the aqueous cleavage of the Si-O bond of Si(OH)2F-OSi(OH)3 (a cluster model of SiO2) by F⁻, 3 further explicit waters, etchant at 1 mol/L, associative path; ωB97M-V/C-PCM//B3LYP-D4 (remark: this method missed its lab check); largest free energy barrier at 25 °C measured from the reactants or any preceding minimum 60.6 kJ mol⁻¹; log10(k_Eyring/s⁻¹) per bond at 25 °C with 1 mol/L etchant 2.2
substitutional N on the O site in amorphous In-Ga-O (In:Ga = 1:2), substituting for O that had Ga neighbors at 1.93, 1.95 and 1.97 Å and one In at 2.15 Å, Fermi energy at the conduction band edge, with respect to ½N₂ and ½O₂; HISS (remark: a learned potential made the glass; not checked against measurements, and a related check on crystals missed; a single hole may be bound too weakly; one site in one model; may include the glass's own relaxation; includes a lasting rearrangement of the glass); ΔEf (charge 0) 4.88 eV
wolfram (Im3̄m, #229), substitutional Si (SiW); r2SCAN meta-GGA; q_Bader(Si) -0.40 e; magnetic moment on the Si atom 0.0 Bohr magnetons; defect relaxation volume -3.3 Å³; shortest Si-W interatomic distance 2.75 angstrom
SrCu₂As₂ (I4/mmm, #139), r2SCAN lattice parameters and atomic positions; HSE06 hybrid DFT; vF (Fermi-surface average) 6.46 ×10⁵ m/s
anatase TiO2 with 2 Al for Ti and 2 Ta for Ti in 8 formula units, lowest arrangement found, stress-free; r2SCAN+rVV10 (remark: this method missed its lab check; these methods wrongly put other TiO2 phases below rutile); relative energy (rutile = 0) 8.2 meV per formula unit
gas-phase reaction SiH3(NEt2) → SiH3(NHEt) + C2H4; transition-state theory on CCSD(T)//PBE0-D3(BJ) (remark: not checked against measurements); common logarithm of the unimolecular rate coefficient in the high-pressure limit (s⁻¹), 200 °C -18.8; common logarithm of the unimolecular rate coefficient in the high-pressure limit (s⁻¹), 300 °C -13.1; common logarithm of the unimolecular rate coefficient in the high-pressure limit (s⁻¹), 400 °C -9.2
amorphous HfO2 with 6.7 OH per nm², H2O adsorbed on a full inhibitor layer of bis(dimethylamino)dimethylsilane (bound by SiMe2(NMe2)2 + H* → SiC4H12N* + C2H7N; 1.7 per nm²), 1.19 nm² cell; transition-state theory on optB88-vdW//r2SCAN+rVV10 (remark: r2SCAN+rVV10 missed its lab check on layers' densities and losses; one patch of a glass that a learned potential made); kB T² d ln k_des/dT for molecular desorption at 250 °C 0.53 eV; log10(k_des/s⁻¹) for molecular desorption at 150 °C 9.3; log10(k_des/s⁻¹) for molecular desorption at 250 °C 10.5; log10(k_des/s⁻¹) for molecular desorption at 350 °C 11.4; log10(k_des/s⁻¹) for molecular desorption at 450 °C 11.9
the reaction CHNH* → CH* + NH* on Ir(111); rev-vdW-DF2 (remark: this method missed its lab check); activation energy (Ea) relative to the adsorbed reactant state 1.37 eV
a-Si₃N₄ surface model with 4.3 NH₂ sites and 4.3 NH sites per nm², etch step (*N)2(*NH)Si(NH2) + H2O(g) → (*N)2(*NH)Si(OH) + NH3(g) (H2O replacing NH2), Si site with initial Si-N bond lengths of 1.71, 1.71, 1.81 and 1.85 Å, cleavage of the 1.71 Å bond, 1.16 nm² surface cell; r2SCAN+rVV10 (remark: not checked against measurements; a better way to the gas may need less; its edge-sharing tetrahedra may be unusually reactive; one patch of a glass that a learned potential made; one site of one small amorphous model; other bonds change too; the surface is metastable, as it has a lower form); E_des of the gaseous product 0.55 eV
gaseous PCl2(OEt)⁺, doublet, cation of: dichloro(ethoxy)phosphine; ωB97X-D3(BJ); maximum Hirshfeld spin population on a single Cl atom 0.16; Hirshfeld ρ_spin(OEt) 0.16
B2 IrAl, r2SCAN lattice parameters and atomic positions; PBEsol + Boltzmann transport with a constant relaxation time (remark: the same calculation in r2SCAN missed its lab check on Hall coefficients for a constant mean free path; the mean Hall coefficient's sign depends on the scattering that is assumed); ordinary Hall coefficient R0 in the weak-field limit at 295 K (negative for electron-like carriers) 0.346 ×10⁻¹⁰ m³/C
reaction Cu(hfac)2* → Cu(CF3C(O)CC(CF3)O)(hfac)* + H* on Al-terminated θ-CuAl2(001), hfac: hexafluoroacetylacetonate; rev-vdW-DF2 (remark: the surface itself rearranges; it probably has a faster way to split); stretched C-H bond length in the TS geometry (bond breaking) 1.80 angstrom; TS imaginary mode frequency with a frozen slab (absolute value) 1317 cm-1; q_Bader(ads) at the TS -6.15 e; E_ZPE(TS) − E_ZPE(IS) -0.23 eV
gas-phase dissociation CH2FCH=CH2⁻ (in loosely held pieces) → allyl + F⁻, parent molecule: 3-fluoropropene, allyl: allyl radical; ωB97M-V//ωB97X-D3(BJ) (remark: not checked against measurements; the ion is at best metastable); dissociation energy at 0 K 0.59 eV
a-Ga-Zn-O (cation ratio Ga:Zn = 2:1), Ga atom (bonded to 5 O; 2.89 Å from the defect) at interstitial H (charge -1; as H on metal; nearest metals Ga at 1.6 Å, Ga at 2.1 Å, Ga at 2.9 Å, Zn at 3.1 Å and Zn at 3.2 Å); r2SCAN meta-GGA (remark: such values missed their lab check; a learned potential made the glass; usually not the lowest form at this charge; includes a lasting rearrangement of the glass); NQCC C_Q for Ga-71 -23.8 MHz; EFG tensor asymmetry 0.04
a free-standing (110) film of 12 cation layers cut from monoclinic (P21/c) Hf0.5Zr0.5O2, Hf and Zr in alternate planes, bare; r2SCAN+rVV10 (remark: not checked against measurements); σ_surf along the 5.27 Å cell vector (tension-positive convention) -2.49 N/m; in-plane surface stress normal to the 5.27 Å lattice vector (positive = tensile) 1.59 N/m; magnitude of the surface stress fxy (x along the 5.27 Å cell edge) 0.25 N/m
CH₃Cl(ads) → CH₃(ads) + Cl(ads) on Ni-terminated δ-Ni₂Si(100) (axes b < a < c); rev-vdW-DF2 (remark: not checked against measurements); energy change of the surface reaction, each species adsorbed on its own -1.08 eV
the gas-phase reaction As(vinyl)Cl2 → AsCl2 + vinyl; PBE0-D3(BJ) (remark: not checked against measurements); ΔH_diss(298 K) of the bond 286.6 kJ mol⁻¹; reaction entropy at 298 K and 1 bar 176 J/(mol K)
Si-O bond breaking by HF₂⁻(aq) in SiO₂ modeled as a Si(OH)₃-OSi(OH)₃ cluster, 3 extra explicit H2O, [etchant] = 1 M, associative pathway; LC-ωPBE-D3(BJ)/SMD//B3LYP-D4 (remark: this method missed its lab check); largest free energy barrier at 25 °C measured from the reactants or any preceding minimum 48.9 kJ mol⁻¹; log10(k_Eyring/s⁻¹) per bond at 25 °C with 1 mol/L etchant 4.2
erbium-doped GaN, hexagonal BN-like polymorph with planarity enforced, 41.7% cation-site doping, fully relaxed, single Ga₂₈Er₂₀N₄₈ SQS; DFT-LDA (remark: the same calculation in HSE06 missed its lab check; 4f levels left out); theoretical electronic band gap (counting any defect levels) 1.3 eV
amorphous phase of In-Ga-Zn-O with 3:1:2 cation stoichiometry, O atom (bonded to 1 In, 1 Ga and 2 Zn; 3.42 Å from the defect) at an O vacancy (charge +2; the missing O was bonded to 1 In, 1 Ga and 2 Zn; nearest metals Zn at 2.3 Å, In at 2.7 Å, Zn at 2.7 Å, Ga at 2.9 Å and Ga at 3.3 Å); LAK on r2SCAN geometries (remark: such values missed their lab check; a learned potential made the glass); ¹⁷O C_Q -2.56 MHz
SiHCl₃/hydroxylated m-ZrO₂(1̄11), bridging OH density 4.5 nm⁻², coverage 0.75 per nm², reacted: split into SiHCl2 (on O and Zr) and Cl (on Zr), 1 Si-Cl bond opened; r2SCAN+rVV10 (remark: not checked against measurements; other products may be lower); energy of reactive adsorption from the gas phase, negative for exothermic adsorption -2.29 eV
scission of surface-bound AlH(CH₂CHCH₂) into surface-bound AlH and CH₂CHCH₂ on the Al/Co termination of CoAl(110); harmonic transition-state theory on r2SCAN+rVV10//rev-vdW-DF2 (remark: the same calculation in rev-vdW-DF2 missed its lab check on barriers; the barrier may be too low, as DFT didn't follow the whole path; the slab's lower magnetic state isn't used); log₁₀ of the forward rate constant kf (s⁻¹) at 200 °C 0.8; log₁₀ of the forward rate constant kf (s⁻¹) at 300 °C 3.1; log₁₀ of the forward rate constant kf (s⁻¹) at 400 °C 4.7; log₁₀(k_−1/s⁻¹), reverse step, per site with θ = 1 for each reacting adsorbate, T = 300 °C 3.3
H₂O on hydroxylated bixbyite In₂O₃(111) with 3.4 bridging OH per nm², molecular adsorption, coverage 0.56 nm⁻²; RPBE-D3//r2SCAN+rVV10 (remark: not checked against measurements); binding energy to the surface (negative if bound) -0.84 eV
N2O adsorbed on Si(100)-(2×1), with one Cl on each dimer atom, coverage 0.85 per nm², intact; r2SCAN+rVV10 (remark: not checked against measurements; at best metastable, as a reacted form is lower in r2SCAN+rVV10); binding energy to the surface (negative if bound) -0.15 eV